PBEsol gives monoclinic Ti4N3SO in #8 (+1.6% (001) biaxial strain) an electronic DOS in a window of about ±0.2 eV centered on the Fermi energy of 0.417 states/eV per atom, an energy difference ΔE with respect to the unstrained lattice of 7.182 meV/atom and an average in-plane stress (tensile positive) of 6.255 GPa.

PBEsol gives α-cristobalite GeO2 in P41212 an effective mass of electrons of 0.45 mₑ.

r2SCAN gives Ni2Pd2Cu in Cmcm a net spin moment of 0.41 Bohr magnetons per atom.

BEEF-vdW predicts that tetragonal Mg4RuZn3 in #123 has a calculated Eg of 0.00 eV.

vdW-DF gives tetragonal Pd5SnGe in #123 a calculated Eg of 0.00 eV.

PBEsol gives tetragonal EuCo4P3 in #123 (+2% biaxial strain in (001), no Poisson relaxation) a net spin moment of 0.86 Bohr magnetons per atom.

PBEsol gives monoclinic Hf3Zr2N4 in #12 (+2.4% biaxial strain in (001), no Poisson relaxation) an electronic DOS in a window of about ±0.2 eV centered on the Fermi energy of 0.420 states/eV per atom, an energy difference ΔE with respect to the unstrained lattice of 23.64 meV/atom and an average in-plane stress (tensile positive) of 11.76 GPa.

v2-sregTM gives cubic Co3BSn in #221 an electronic DOS in a window of about ±0.2 eV centered on the Fermi energy of 0.701 states/eV per atom.